Computed values

Within DFT (r2SCAN), rhombohedral Mg₃O₈PdTl₂ (space group R3̄m) is found to have a heat of formation of -1.68 eV/atom.

Within DFT (r2SCAN), HfFeSi2 (space group Immm) is found to have a stabilisation energy of spiral magnetic order with respect to the lowest-energy collinear order of 0.0 meV per magnetic atom, an angular deviation δθ from collinearity for the nearest twisted spin pair in the magnetic spiral of 0.00 deg and a turn angle per unit length of the magnetic spiral of 0 ° per nm.